Hf2Ge (I4/mcm), Lu substituting for Hf, 1 in 16
functional: HSE06
electronic density of states near the Fermi level (within about 0.4 eV): 0.353 states/eV per atom

IrRhZnGa (F-43m)
functional: r2SCAN
electronic density of states near the Fermi level (within about 0.4 eV): 0.255 states/eV per atom

CsTe2O6 (Fd-3m), neutral N interstitial, 36-atom cell
functional: rMS-RPBEl
electronic density of states near the Fermi level (within about 0.4 eV): 0.076 states/eV per atom

RuCo5Cu2 (P-6m2), Ni at the Cu position, 25% Ni
functional: PBEsol
electronic density of states near the Fermi level (within about 0.4 eV): 1.045 states/eV per atom
DOS spin polarization near E_F: -33.36 %
net spin magnetic moment per cell: 16.17 Bohr magnetons
maximum site-projected spin moment: 1.680 Bohr magnetons

Pt2Si (I4/mmm), Co at the Pt position, 1 in 16
functional: HSE06
remark: doubtful: the cell's symmetry or starting geometry may have kept it from a lower structure
electronic density of states near the Fermi level (within about 0.4 eV): 0.352 states/eV per atom

Zr6NbC7 (R-3m), Hf substituting for Zr (site 1 of 3), 1 in 18
functional: r2SCAN
electronic density of states near the Fermi level (within about 0.4 eV): 0.195 states/eV per atom

4Ha-TaSe2, Cl at the Se position (site 1 of 4), 1 in 24
functional: HSEsol
electronic density of states near the Fermi level (within about 0.4 eV): 0.537 states/eV per atom

Mg3ZrIr4 (P4/mmm), neutral antisite Zr on the Mg sublattice (site 1 of 3), 32-atom cell
functional: r2SCAN
electronic density of states near the Fermi level (within about 0.4 eV): 0.321 states/eV per atom

Y2BiO2 (I4/mmm)
functional: r²SCAN+SOC
electronic density of states near the Fermi level (within about 0.4 eV): 0.133 states/eV per atom

Ti3Co4Ni2Al3 (P4mm)
functional: PBEsol
electronic density of states near the Fermi level (within about 0.4 eV): 0.873 states/eV per atom
DOS spin polarization near E_F: 0.60 %

MgLa2Zn (P4/mmm), Y at the La position, 1 in 16
functional: r2SCAN
electronic density of states near the Fermi level (within about 0.4 eV): 0.897 states/eV per atom

A15 V3Ir, Mg at the vanadium position, 1 in 24
functional: r2SCAN
electronic density of states near the Fermi level (within about 0.4 eV): 0.678 states/eV per atom

V5RuSi2 (P-4m2)
functional: PBEsol
electronic density of states near the Fermi level (within about 0.4 eV): 0.601 states/eV per atom

Fe3Pt2Ni5 (P2/m)
functional: PBEsol
electronic density of states near the Fermi level (within about 0.4 eV): 1.026 states/eV per atom
DOS spin polarization near E_F: -40.90 %
maximum site-projected spin moment: 2.741 Bohr magnetons

Ba5As3 (P6_3/mcm)
functional: r2SCAN
electronic density of states near the Fermi level (within about 0.4 eV): 0.343 states/eV per atom

V10Ge7 (P-31m), Sb substituting for Ge (12-fold site), 1 in 14
functional: r²SCAN+SOC
electronic density of states near the Fermi level (within about 0.4 eV): 0.755 states/eV per atom

Ti2PdIn (P4/mmm), neutral vacant Pd site, 32-atom cell
functional: r²SCAN+SOC
electronic density of states near the Fermi level (within about 0.4 eV): 1.133 states/eV per atom

Rh3CuAl4 (Pmmm)
functional: SCAN+rVV10
electronic density of states near the Fermi level (within about 0.4 eV): 0.343 states/eV per atom

Ta4Nb4CN3 (P3m1), neutral antisite C on the N sublattice (site 3 of 3), 48-atom cell
functional: PBEsol
electronic density of states near the Fermi level (within about 0.4 eV): 0.389 states/eV per atom

TiTaCo4Pt2 (Pmm2), neutral vacant Co site (site 4 of 4), 32-atom cell
functional: r²SCAN+rVV10
remark: doubtful
electronic density of states near the Fermi level (within about 0.4 eV): 0.481 states/eV per atom
DOS spin polarization near E_F: -60.20 %
net spin magnetic moment per cell: 9.923 Bohr magnetons
maximum site-projected spin moment: 1.650 Bohr magnetons

Ca2ScPd3As4 (P-4m2), neutral vacant Pd site (8-fold site), 40-atom cell
functional: r2SCAN
electronic density of states near the Fermi level (within about 0.4 eV): 0.386 states/eV per atom

NpTe (Fm-3m), Zr at the Np position, 1 in 16
functional: LDA
electronic density of states near the Fermi level (within about 0.4 eV): 3.404 states/eV per atom
DOS spin polarization near E_F: 84.57 %
net spin magnetic moment per cell: 66.28 Bohr magnetons
maximum site-projected spin moment: 3.878 Bohr magnetons

CuAgGe2P2S2 (Pm)
functional: SCAN+rVV10
electronic density of states near the Fermi level (within about 0.4 eV): 0.106 states/eV per atom

Ru2O5 (C2/c), S substituting for O (site 2 of 3), 1 in 20
functional: BLYP
electronic density of states near the Fermi level (within about 0.4 eV): 0.643 states/eV per atom

Ta6CrRu (I4/mmm), Fe at the Ru position, 1 in 4
functional: mBEEF
electronic density of states near the Fermi level (within about 0.4 eV): 0.721 states/eV per atom

MgLa2Rh3Ge4 (P-4m2), K at the La position, 1 in 8
functional: HSE06
electronic density of states near the Fermi level (within about 0.4 eV): 0.482 states/eV per atom

Mg2Pd5Al (Pbam)
functional: PBEsol
electronic density of states near the Fermi level (within about 0.4 eV): 0.241 states/eV per atom
Voigt–Reuss–Hill shear modulus: 59.16 GPa
VRH-averaged elastic modulus E: 156.2 GPa
VRH Poisson's ratio: 0.320
longitudinal sound velocity v_l (polycrystalline): 5.099 km s⁻¹
shear sound speed (polycrystalline): 2.624 km s⁻¹

NbRh (Pmma), Ti at the Nb position (site 2 of 2), 1 in 12
functional: PBEsol
electronic density of states near the Fermi level (within about 0.4 eV): 0.895 states/eV per atom

Sr2Mg5In3 (P-4m2), neutral vacant Mg site (site 4 of 4), 30-atom cell
functional: LDA
electronic density of states near the Fermi level (within about 0.4 eV): 0.499 states/eV per atom

MgPtIn4 (I4/mcm)
functional: PBEsol
electronic density of states near the Fermi level (within about 0.4 eV): 0.373 states/eV per atom

La2Cr2C3 (C2/m), Cu at the Cr position, 1 in 8
functional: mBEEF
electronic density of states near the Fermi level (within about 0.4 eV): 0.629 states/eV per atom

TaSnPt2Se8 (Pm)
functional: HSE03
electronic density of states near the Fermi level (within about 0.4 eV): 0.210 states/eV per atom